PET-OMAD-S (machine-learned potential) predicts that Sn substituting for Ti (next to 2 C and 1 N) in Ti4CN [Cmmm] (1 in 16) has a substitution energy of 3.0 eV. PBE+D3 predicts that In_Cd in alpha-cadmium sulfate [Pmn21] (1-in-4 replacement) (remark: doubtful: it includes the strain energy of another functional's geometry) has a substitution energy of 0.7 eV. PBE predicts that Li_Ge in a sheet of GeTiO3 (1-in-6 replacement) (remark: doubtful: it includes the strain energy of another functional's geometry) has a substitution energy of -0.9 eV. PBEsol predicts that Zn substituting for Li in LiC6 [Cmmm] (1 in 4) has a substitution energy of 3.2 eV.